DFT results

r2SCAN run on CdRbCl2Br in P4/mmm finished: elastic constant C13 = 18.69 GPa, elastic constant C33 = 59.45 GPa, elastic constant C44 = 11.00 GPa, Poisson's ratio (Hill average) = 0.306, longitudinal speed of sound in a polycrystal = 3.735 km/s, transverse speed of sound in a polycrystal = 1.974 km/s